Crystal  Space group  System  Functional  Remark  Result
cubic Pt  Fm-3m, No. 225  Rh_Pt at the (111) intrinsic stacking fault  r2SCAN meta-GGA  this method probably overstates the magnetism  Bader charge of Rh (on the site nearest the fault plane) 0.31 e; distance from Rh to its nearest atom (on the site nearest the fault plane) 2.771 Å; Bader charge of Rh (far from the fault) 0.30 e; distance from Rh to its nearest atom (far from the fault) 2.767 Å; relaxation volume (far from the fault) -1.3 Å³
NbAl3  I4/mmm  Rh on Al's site, the lowest of the inequivalent sites  r2SCAN meta-GGA  -  Bader charge of Rh -2.73 e; magnetic moment of Rh 0 μB; relaxation volume 0.9 Å³; shortest Rh-Al distance 2.62 Å; shortest Rh-Nb distance 2.95 Å